DFT results

Task: estimate the PBEsol + dilute-defect thermodynamics result for lutetium monosilicide (space group Cmcm, #63) (0.2 at% Lu above stoichiometry) (remark: the same calculation in r2SCAN missed its lab check on diffusion in compounds).
Answer: apparent activation energy for a-axis diffusion by the Lu vacancy mechanism at 300 °C, vacancy formation plus migration 6.29 eV, effective activation energy for diffusion along a via the Lu antisite-vacancy pair at 300 °C (formation + migration) 3.61 eV, effective activation energy for Lu interstitial-mediated diffusion along the a axis at 300 °C (formation + migration) 5.54 eV and effective activation energy for Si interstitial-mediated diffusion along the a axis at 300 °C (formation + migration) 6.37 eV